{"compound": "Si(100)-2×1 fully covered by Cl-Si-Si-Cl dimers", "system": "one impact of a neutral 75 eV Ar atom, incident along the normal, aimed at a point 0.1 Å from the middle of the widest gap between the top atoms, on a line that passes 1.90 Å from Si 1.2 Å below the top and 0.15 Å from Si 2.5 Å below the top, slab at 0 K, at the moment of the greatest force on the projectile", "method": "r2SCAN molecular dynamics", "remark": "one trajectory, not a mean", "F_net on the projectile [eV/Å]": 114.5, "distance r from the incident particle to the nearest Si atom [Å]": 1.27, "kinetic energy of the projectile [eV]": 18.90}
{"compound": "hydroxylated monoclinic HfO2(-111), with 2.3 terminal OH and 2.3 bridging OH per nm², after 4.6 exchanges per nm² of OH for Cl", "system": "one impact of a neutral 25 eV Ar atom, incident along the normal, on a line that passes 0.71 Å from Cl 1.5 Å above the top and 0.86 Å from Hf 0.8 Å below the top, slab at 0 K, at the moment of the greatest force on the projectile", "method": "r2SCAN molecular dynamics", "remark": "one trajectory, not a mean", "F_net on the projectile [eV/Å]": 27.0, "distance r from the incident particle to the nearest Cl atom [Å]": 1.71, "projectile depth below the topmost host atom (negative if above) [Å]": -2.74, "kinetic energy of the projectile [eV]": 10.71}